crystal & system & functional & GeH2 displacement along the outward normal at t = 249.87 fs [Å] & GeH2 displacement along the outward normal at t = 304.87 fs [Å] & GeH2 displacement along the outward normal at t = 355.47 fs [Å] & GeH2 displacement along the outward normal at t = 406.07 fs [Å] \\
\hline
hydrogen-terminated Si0.5Ge0.5 (100)-(2×1) with singly capped dimer atoms, modified by adding 3.3 × 10¹⁴ cm⁻² of HCl & recoil ejection of GeH2 from the surface, one run with GeH2 recoiling as a unit at an initial 5.147 eV along the outward normal, bound to the surface by 2 Ge–Ge bonds, its Ge starting 3.37 Å below the uppermost atom, 1.22 nm² supercell at 0 K & r2SCAN molecular dynamics & 3.5 & 4.02 & 4.5 & 5 \\